DFT results

Calculations on Al-O bond breaking by OH⁻(aq) in Al2O3 modeled as an AlF2(H2O)-OAl(OH)2(H2O) cluster (with 3 extra water molecules treated explicitly, 1 mol L⁻¹ etchant, via hydrolysis) with ωB97M-V/SMD//B3LYP-D4 (remark: this method missed its lab check; the metal has fewer neighbors than in many solids, so may react far more easily than its film; the metal may hold too few waters; ωB97M-V's barriers on metals are below measured ones; forms with a further bridge, which can be much lower, were left out) yield a gas-phase electronic contribution to the activation free energy at 25 °C of 29.6 kJ mol⁻¹, an implicit solvation contribution to the free energy barrier at 25 °C of -1.2 kJ mol⁻¹, a ΔZPE‡ at 25 °C of -8.9 kJ mol⁻¹, a thermal enthalpy component of the free energy barrier at 25 °C of 0.0 kJ mol⁻¹ and an entropic component of the activation free energy (−TΔS, 25 °C) of -0.9 kJ mol⁻¹.

Calculations on the aqueous cleavage of the Si-Si bond of Si(BH3⁻)(SiH3)(OH)-SiH3 (a cluster model of silicon with boron) by HF2⁻ (adduct-free direct pathway, 1 M etchant, 3 added explicit waters) with ωB97M-V/SMD//B3LYP-D4 (remark: this method missed its lab check; continuum solvation is poor at so high a charge) yield a gas-phase electronic contribution to the activation free energy at 25 °C of 191.6 kJ mol⁻¹, an implicit solvation contribution to the free energy barrier at 25 °C of -165.5 kJ mol⁻¹, a ΔZPE‡ at 25 °C of 5.0 kJ mol⁻¹, a thermal enthalpy component of the free energy barrier at 25 °C of 0.6 kJ mol⁻¹ and an entropic component of the activation free energy (−TΔS, 25 °C) of 51.9 kJ mol⁻¹.